formula	symmetry	case	functional	remark	result	experimental value
CsCuO	I4/mmm	-	HSE06	-	theoretical energy gap 2.47 eV	-
CaGa2As2O7	R32	-	r²SCAN+rVV10	-	atomic volume 15.0 Å³/atom	-
hexagonal TaSi2	-	-	r²SCAN	-	ρ_calc 9.11 g/cm^3; ΔE vs. competing phases -104 meV per atom; cohesive energy (E_coh) 6.22 eV atom⁻¹; density of states at the Fermi level 0.31 per eV per atom	density = 9140 kg/m³ (C40)
Y15Ag16ScSe32	P1	(010) surface	r²SCAN	-	surface energy 0.53 J/m²	-
ZrNbO4F	P222_1	-	HSE06	-	theoretical minimum vertical gap between the valence and conduction bands 4.72 eV	-
MgTi4N5	Immm	(010) surface	r²SCAN	on (010), C next to Ti, H to N and Ti	E_a(CH4* dissociation, r2SCAN) 1.26 eV; CH4 dissociation barrier starting from the gas-phase molecule at the r2SCAN level 1.17 eV; E_TS for CH4 dissociation in r2SCAN 1.17 eV	-
β-Mn-type Mo3Al2C	-	-	r²SCAN	-	heat of formation -0.21 eV atom⁻¹	-
Sc4Al2O	I4/mmm	-	r²SCAN	-	heat of formation -1.14 eV atom⁻¹	-
Mg5CdS6	P31m	(21-30) surface	r²SCAN+rVV10	-	surface energy 0.72 J/m²	-
BaCa3Zr4O12	P4/mmm	-	r²SCAN	-	magnetic moment 0.00 μB/atom	-
PtIn12V3O28	P1	-	r²SCAN	-	modulus of elasticity in shear 67 GPa; elastic modulus (E) 175 GPa	-
CdBe15Te8S8	C2	-	r²SCANh	-	theoretical energy gap 3.10 eV	-
In2Te	P-3m1	(0001) surface	r²SCAN+rVV10	-	E_vac − E_F 3.81 eV	-
BaPbSi2O6	Cmcm	-	r²SCAN, harmonic	-	lowest zone-centre optical mode frequency calculated with r2SCAN (negative if imaginary) 51 cm⁻¹; highest zone-centre mode frequency from r²SCAN, neglecting LO–TO splitting 1116 cm⁻¹; minimum r2SCAN phonon frequency at cell-doubling zone-boundary points (negative if imaginary) 17 cm⁻¹; frequency of the most unstable phonon mode from r2SCAN (negative, or 0 if all modes are stable) 0 cm⁻¹; maximum phonon frequency (r2SCAN) 1160 cm⁻¹; centre of gravity of the r²SCAN vibrational density of states 418 cm⁻¹	-
V6CrGe	Pm-3	-	r²SCAN	-	atomic volume 13.2 Å³/atom	-
tetragonal BaWO4	-	-	r²SCAN	-	theoretical energy gap 5.25 eV	-
CaPd4Au8	I4/mmm	-	r²SCAN	-	heat of formation -0.26 eV atom⁻¹	-
IrZn	Pm-3m	-	r²SCAN	-	ρ_calc 15.81 g/cm^3; cohesive energy (E_coh) 4.47 eV atom⁻¹; density of states at the Fermi level 0.788 per eV per atom	-
wurtzite-kesterite Cu2ZnSiS4	-	-	HSE06	-	theoretical energy gap 3.05 eV	Cu2ZnSiS4 (wurtz-stannite, Pmn21): band gap = 3.1 eV (indirect, E parallel to c, extrapolated to 0 K)
Co2SbTe	P-6m2	(10-10) surface	r²SCAN+rVV10	-	surface energy 1.01 J/m²	-
Ba4CoNbO8	Cmmm	-	a learned potential, on slabs that it relaxed and DFT didn't	-	average surface energy of the equilibrium crystal shape from slabs relaxed with a machine-learned potential rather than DFT 0.82 J/m²; Wulff area fraction of the main facet family from slabs relaxed with a machine-learning potential but not with DFT 39 %; flatness of the equilibrium crystal shape from slabs relaxed with a machine-learning potential rather than DFT 1.42; Wulff shape elongation (MLIP-relaxed slabs, no DFT relaxation) 1.086; Wulff shape sphericity (MLIP-relaxed slabs, no DFT relaxation) 0.89	-
Y8V7MoO32	I-4	-	B3LYP	-	heat of formation -3.25 eV atom⁻¹	-
SnSe3	P2_1/m	-	r²SCAN+rVV10	-	ρ_calc 5.35 g/cm^3; ΔE vs. competing phases 158 meV per atom; cohesive energy (E_coh) 3.07 eV atom⁻¹	-
U2Al3Si	R-3m	-	r²SCAN, from the Fermi surface	-	mean intraband plasma frequency 3.11 eV	-
GaGeTe	R-3m	-	HSE06	-	theoretical energy gap 0.00 eV	-
ScMgIr2	P4/mmm	-	r²SCAN	+0.13 eV and +0.55 eV on other faces	r²SCAN relative adsorption energy ΔΔE_ads(H2O − NH3) 0.096 eV	-
In3SbTe3	Cm	(010) surface	r²SCAN+rVV10	-	semilocal EA 4.50 eV; VBM depth below vacuum (semi-local functional) 4.91 eV	-
Zr4GaC2	Cmcm	-	r²SCAN	-	modulus of elasticity in shear 103 GPa; elastic modulus (E) 254 GPa	-
K4ZnP2	R-3m	-	r²SCAN	-	magnetic moment 0.00 μB/atom	-
NaBi2FeO6	R3	-	r²SCAN+U	-	ρ_calc 7.30 g/cm^3	-
Pd15InBi4	P4/mmm	O interstitial	r²SCAN	-	binding energy of a single interstitial O atom 0.17 eV; partial atomic volume of a single added O atom 12.6 Å³; M_tot(host cell + one O atom) − M_tot(host cell) 0.00 μ_B	-
Cd2In2O5	R3m	-	an optimally tuned hybrid (PBE-based, with a spin-orbit correction)	-	theoretical lowest direct band gap minus fundamental band gap from the optimally tuned hybrid 0.00 eV	-